DFT results

[r2SCAN molecular dynamics] initially bare Al(110), then modified (added F: 2.2 per nm²), recoil ejection of AlF from the surface, kick along the outward normal to the group AlF as a whole, which has 7 Al-Al bonds to the surface and whose Al lies 1.67 Å below the highest atom, 0.90 nm² cell at 0 K, one trajectory after a recoil of 2.483 eV: greatest force pulling the AlF back = 1.25 eV/Å, rise of the AlF at the greatest force = 0.96 Å, angle of its flight from the normal (as the AlF comes clear) = 8 degrees, kinetic energy of its lateral motion (as the AlF comes clear) = 0.00 eV, kinetic energy of its rotation and vibration (as the AlF comes clear) = 0.00 eV, kinetic energy of the slab (as the AlF comes clear) = 0.12 eV